Simulation summary

AlB3P2As2 (space group R3m), Ge substituting for As (3-fold site), 1 in 8; SevenNet-l3i5 (machine-learned potential); substitutional energy: 0.69 eV
FeVO4 (space group Cmcm), Sn substituting for V, 1 in 6; DFT-PBE (remark: not the ground state; doubtful); substitutional energy: 4.68 eV
CSi3 (space group P3m1), As dopant on a Si site (As_Si) (next to 1 C), 1 of 27 replaced; DFT-PBEsol; substitutional energy: 0.83 eV
Ga2CO (space group R3m), N dopant on an O site (N_O), 1 of 7 replaced; DFT-PBEsol; substitutional energy: 1.90 eV
TaTi2LaO8 (space group I-4m2), Ga dopant on a Ti site (Ga_Ti) (site 1 of 2), 1 of 6 replaced; PET-OMat-S (machine-learned potential); substitutional energy: 4.96 eV
Cu3AsSe4 (space group I-42m), Sb dopant on an As site (Sb_As), 1 of 4 replaced; DFT-PBEsol; substitutional energy: -0.20 eV
CdAu2Ca (space group Fm-3m), Li dopant on an Au site (Li_Au), 1 of 16 replaced; DFT (LDA) (remark: doubtful: it includes the strain energy of another functional's geometry); substitutional energy: 0.48 eV
ordered Sn0.5Ge0.5Si2N4 (space group Pm), C dopant on a N site (C_N) (site 3 of 8), 1 of 16 replaced; SevenNet-l3i5 (machine-learned potential); substitutional energy: 3.11 eV
alpha-CsCl (space group Pm-3m), O substituting for Cl, 1 in 16; DFT-PBE; substitutional energy: 3.29 eV
Cs2P3 (space group Fmmm), K substituting for Cs (10-fold site), 1 in 12; DFT-PBEsol; substitutional energy: 0.25 eV
A15 Mo3Si (space group Pm-3n), As dopant on a Si site (As_Si), 1 of 8 replaced; DFT-PBEsol (remark: doubtful: it includes the strain energy of another functional's geometry); substitutional energy: 1.13 eV
c-Si, B at a substitutional site (B_Si), 1 of 32 replaced; DFT-PBE; substitutional energy: 0.66 eV